Q: What does r²SCAN+rVV10 on rescaled PBEsol geometries give for the close-packed B-type step (triangular microfacet) on the (111) surface of Cu (space group Fm3̄m) (no reconstruction, monolayer-high, from the (331) vicinal surface with 5.1 Å wide terraces) (remark: this method missed its lab check)?
A: The step formation energy per period is 328 meV and the step formation energy per length is 129.9 meV/Å.